Crystal, Space group, Case, Theory, Remark, Result
HfY₃N₄, #65, -, PBEsol + SOC, -, resistivity temperature coefficient α at 300 K 0.47 % per K; 77 K resistivity 0.91 micro-ohm cm; 8 nm wire resistivity at 300 K along the best of three axes 31 micro-ohm cm; 300 K current-weighted mean free path of conduction electrons 13 nm; τ_Drude (300 K) 14 fs; electronic contribution to the thermal conductivity at 300 K (Wiedemann–Franz law) 51 W/m-K
Zr₄N₅, #12, -, r2SCAN meta-GGA, -, phonon cutoff energy 89 meV
BaCaC₂O₆, #150, n-type conduction, HSE06 + SOC, -, Seebeck coefficient S at T = 900 K and doping concentration 1e+18 cm⁻³ -634 μV K⁻¹; Seebeck coefficient S at T = 900 K and doping concentration 1e+19 cm⁻³ -436 μV K⁻¹; Seebeck coefficient S at T = 900 K and doping concentration 1e+20 cm⁻³ -242 μV K⁻¹; Seebeck coefficient S at T = 900 K and doping concentration 1e+21 cm⁻³ -71 μV K⁻¹
MgBaAsF, #129, 300 K, r2SCAN meta-GGA, -, wavenumber below which modes carry 50% of the heat in a polycrystal with 100 nm grains 77 cm^-1; wavenumber below which modes carry 90% of the heat in a polycrystal with 100 nm grains 241 cm^-1
La2NI3, C2/m, at 300 K, r2SCAN+rVV10, -, lattice thermal conductivity along the a axis within a single 100 nm grain 0.47 W/m-K; lattice thermal conductivity along the b axis within a single 100 nm grain 2.3 W/m-K; κ_L ∥ c (within one 100 nm grain) 0.66 W/m-K
Li₂Si₂O₅, #37, 600 K, r2SCAN meta-GGA, -, cubic anharmonic force as a percentage of the harmonic force at classical thermal displacements 20; four-phonon share of heat-carrying phonon scattering in per cent 24; off-diagonal contribution to lattice thermal conductivity in percent 23
ω-Hf, -, 600 K, r2SCAN meta-GGA, -, median speed of heat-carrying phonons along the highest-κ direction 1.8 km/s; median τ of heat-carrying phonons along the κ_max direction 7.6 ps
AuGeAs, #5, n-type conduction, r2SCAN + SOC, "The undoped crystal's own electrons and holes change the coefficient by 10 μV/K or more up to 10¹⁹ per cm³ at 600 K and up to 10²⁰ at 900 K, and the second set's often at heavier doping and lower temperature too. Those values hang on the gap, and on giving electrons and holes the same relaxation time. r2SCAN usually makes a gap too narrow. HSE06 gives these bands a gap of 0.46 eV", maximum S²σ/τ at 300 K 18 ×10¹⁰ W/(m K² s); maximum S²σ/τ at 600 K 54 ×10¹⁰ W/(m K² s); maximum S²σ/τ at 900 K 91 ×10¹⁰ W/(m K² s)
SnIn₂CaO₆, #146, -, r2SCAN meta-GGA, signs depend on the cell's orientation, piezoelectric strain coefficient d11 -2.2 pC/N; piezoelectric strain coefficient d14 1.2 pC/N; piezoelectric strain coefficient d15 2.1 pC/N; piezoelectric strain coefficient d22 0.4 pC/N; piezoelectric strain coefficient d31 0.1 pC/N; piezoelectric strain coefficient d33 0.0 pC/N
ZnCaSrSbP, #36, n-type conduction, r2SCAN + SOC, "The undoped crystal's own electrons and holes change the coefficient by 10 μV/K or more up to 10¹⁹ per cm³ at 600 K and up to 10¹⁹ at 900 K, and the second set's often at heavier doping and lower temperature too. Those values, of which some even have their sign reversed, hang on the gap, and on giving electrons and holes the same relaxation time. r2SCAN usually makes a gap too narrow. HSE06 gives these bands a gap of 0.61 eV", maximum S²σ/τ at 300 K 6.3 ×10¹⁰ W/(m K² s); maximum S²σ/τ at 600 K 13 ×10¹⁰ W/(m K² s); maximum S²σ/τ at 900 K 19 ×10¹⁰ W/(m K² s)
double perovskite TiZnLa₂O₆, -, 300 K, r2SCAN meta-GGA, -, median heat-carrier MFP 31 nm; κ-weighted median phonon speed 2.9 km/s; median relaxation time τ of the heat carriers 9.9 ps
Cd₄TeSe₃, #25, p-type carriers, r2SCAN + SOC, "The undoped crystal's own electrons and holes change the coefficient by 10 μV/K or more up to 10¹⁸ per cm³ at 900 K, and the second set's often at heavier doping and lower temperature too. Those values hang on the gap, and on giving electrons and holes the same relaxation time. r2SCAN usually makes a gap too narrow. HSE06 gives these bands a gap of 1.16 eV", Seebeck coefficient S at T = 900 K and doping concentration 1e+18 cm⁻³ 438 μV K⁻¹; Seebeck coefficient S at T = 900 K and doping concentration 1e+19 cm⁻³ 434 μV K⁻¹; Seebeck coefficient S at T = 900 K and doping concentration 1e+20 cm⁻³ 246 μV K⁻¹; Seebeck coefficient S at T = 900 K and doping concentration 1e+21 cm⁻³ 92 μV K⁻¹
L21 AlMnCo₂, -, -, r2SCAN meta-GGA, -, average phonon frequency of the Co atoms 222 cm^-1; average phonon frequency of the Mn atoms 246 cm^-1; average phonon frequency of the Al atoms 327 cm^-1
BeO, F-43m, -, r2SCAN meta-GGA, -, rms atomic displacement of beryllium per Cartesian direction at 298 K 0.063 Å; rms atomic displacement of oxygen per Cartesian direction at 298 K 0.055 Å
PbFCl-type PrOCl, -, p-type carriers, r2SCAN + SOC, -, Seebeck coefficient S at T = 600 K and doping concentration 1e+18 cm⁻³ 847 μV K⁻¹; Seebeck coefficient S at T = 600 K and doping concentration 1e+19 cm⁻³ 649 μV K⁻¹; Seebeck coefficient S at T = 600 K and doping concentration 1e+20 cm⁻³ 450 μV K⁻¹; Seebeck coefficient S at T = 600 K and doping concentration 1e+21 cm⁻³ 252 μV K⁻¹
In₂CuAgTe₄, #82, p-type carriers, HSE06 + SOC, -, peak τ-scaled power factor σS²/τ at 900 K under the constraint abs(S) ≥ 100 μV K⁻¹ 30 ×10¹⁰ W/(m K² s)
BaAl2O(BO3)2, R32, electrons, r2SCAN + SOC, -, Seebeck coefficient S at T = 900 K and doping concentration 1e+18 cm⁻³ -558 μV K⁻¹; Seebeck coefficient S at T = 900 K and doping concentration 1e+19 cm⁻³ -361 μV K⁻¹; Seebeck coefficient S at T = 900 K and doping concentration 1e+20 cm⁻³ -175 μV K⁻¹
MnCuCaTe₃, #11, -, r2SCAN+rVV10, -, mean on-site force constant Φ_ii of Ca 51 N/m; mean on-site force constant Φ_ii of Cu 60 N/m; mean on-site force constant Φ_ii of Mn 70 N/m; mean on-site force constant Φ_ii of Te 80 N/m
ZrPdSn, F-43m, electrons, r2SCAN + SOC, "The undoped crystal's own electrons and holes change the coefficient by 10 μV/K or more up to 10¹⁸ per cm³ at 600 K and up to 10¹⁹ at 900 K, and the second set's often at heavier doping and lower temperature too. Those values hang on the gap, and on giving electrons and holes the same relaxation time. HSE06 gives these bands a gap of 0.63 eV", Seebeck coefficient S at T = 300 K and doping concentration 1e+18 cm⁻³ -549 μV K⁻¹; Seebeck coefficient S at T = 300 K and doping concentration 1e+19 cm⁻³ -352 μV K⁻¹; Seebeck coefficient S at T = 300 K and doping concentration 1e+20 cm⁻³ -166 μV K⁻¹; Seebeck coefficient S at T = 300 K and doping concentration 1e+21 cm⁻³ -46 μV K⁻¹
Sr₂BN₂Cl, #62, -, r2SCAN meta-GGA, -, rms atomic displacement of strontium per Cartesian direction at 298 K 0.104 Å; rms atomic displacement of boron per Cartesian direction at 298 K 0.099 Å; rms atomic displacement of nitrogen per Cartesian direction at 298 K 0.112 Å; rms atomic displacement of chlorine per Cartesian direction at 298 K 0.119 Å
ScLaBa₃S₆, #167, -, r2SCAN+rVV10, -, phonon contribution to the Helmholtz free energy (T = 50 K) 31 meV/atom; phonon contribution to the Helmholtz free energy (T = 100 K) 27 meV/atom; phonon contribution to the Helmholtz free energy (T = 200 K) 7 meV/atom; phonon contribution to the Helmholtz free energy (T = 298 K) -24 meV/atom; phonon contribution to the Helmholtz free energy (T = 600 K) -160 meV/atom; phonon contribution to the Helmholtz free energy (T = 1000 K) -400 meV/atom
BeCu₂SiS₄, #121, p-type carriers, r2SCAN + SOC, -, Seebeck coefficient S at T = 900 K and doping concentration 1e+18 cm⁻³ 754 μV K⁻¹; Seebeck coefficient S at T = 900 K and doping concentration 1e+19 cm⁻³ 556 μV K⁻¹; Seebeck coefficient S at T = 900 K and doping concentration 1e+20 cm⁻³ 361 μV K⁻¹; Seebeck coefficient S at T = 900 K and doping concentration 1e+21 cm⁻³ 188 μV K⁻¹
InPS₄, #82, 300 K, r2SCAN meta-GGA, -, median heat-carrier MFP 43 nm; κ-weighted median phonon speed 2.0 km/s; median relaxation time τ of the heat carriers 20 ps
VMo2S4, C2/m, -, r2SCAN+U and HSE06, -, vibrational frequency with the highest IR intensity 324 cm^-1; I_IR of the strongest band 291 km/mol; infrared intensity sum 1328 km/mol; highest polar LO phonon frequency 386 cm^-1